Calculated properties

Crystal; Symmetry; Theory; Result
BaSrBiMgO6; F-43m; r2SCAN; "orbital-resolved DOS at E_F for Ba 5d (eV⁻¹ per Ba atom) 0.030; orbital-resolved DOS at E_F for Sr 4d (eV⁻¹ per Sr atom) 0.044; orbital-resolved DOS at E_F for Bi 6s (eV⁻¹ per Bi atom) 0.00; orbital-resolved DOS at E_F for Bi 6p (eV⁻¹ per Bi atom) 0.012; orbital-resolved DOS at E_F for O 2p (eV⁻¹ per O atom) 0.80"
Ba2SrCaSb2O; Immm; r2SCAN+rVV10; B_0 44 GPa
Hg3PuTe2F6; C2/m; r2SCAN+rVV10; "closest Pu–F contact distance 2.19 Å; closest Hg–Te contact distance 2.66 Å"
KCdAcBr6; P-31c; r2SCAN+rVV10; "K 3p electron count per atom (filled states) 6.0; occupied K 3p band centre relative to the VBM -11.51 eV; Cd 4d electron count per atom (filled states) 10; occupied Cd 4d band centre relative to the VBM -6.69 eV; Ac 6d electron count per atom (filled states) 1.6; Ac 5f electron count per atom (filled states) 0.4"
Na2BiAcF8; Pmmm; r2SCAN shifted to the HSE06 gap + spin-orbit coupling; "refractive index at 589 nm for light polarized along a 1.61; refractive index at 589 nm for light polarized along b 1.59; n_c(589 nm) 1.61"
LaY3Te4; Cmmm; r2SCAN+rVV10; "stiffness matrix element C44 9.8 GPa; stiffness matrix element C55 76.1 GPa; stiffness matrix element C66 8.7 GPa"
Pd4InSb3; Imm2; r2SCAN; formation energy -0.48 eV per atom
Na3Li3Sc2F12; Ia-3d; r2SCAN shifted to the HSE06 gap; "n_∞ 1.40; ε_inf 1.96; n(589 nm) 1.41; Abbe number 89; direct absorption edge (α = 1 μm⁻¹) 9.52 eV; computed absorption onset energy minus bandgap 0.11 eV"
CaAgAu2Ga; I-4m2; r2SCAN; "bare intraband plasma frequency ħω_p 5.61 eV; lowest plasmon energy 9.90 eV; localized surface plasmon resonance quality factor −ε_1/ε_2 at 633 nm 1.4; absorptance averaged over the solar spectrum in the opaque limit 28 %; T_lum (film thickness 10 nm) 36 %; bandwidth of hyperbolic dispersion 0.00 eV"
Ti5Si3N; P63/mcm; r2SCAN; "avg. Bader charge (Ti) 1.33 e; avg. Bader charge (Si) -1.65 e; avg. Bader charge (N) -1.72 e"
Cs3Sn2I4Br3; Imm2; r2SCAN+rVV10; "avg. Bader charge (Cs) 0.86 e; avg. Bader charge (Sn) 1.07 e; avg. Bader charge (I) -0.65 e; avg. Bader charge (Br) -0.69 e"
Cu5Zn4; I4/mmm; r2SCAN; "modulus of elasticity in shear 38.7 GPa; Young's modulus (Y) 106 GPa; Poisson's coefficient ν 0.37; mass density 8.63 g/cm^3; bulk modulus 133 GPa; universal anisotropy index A^U 5.2"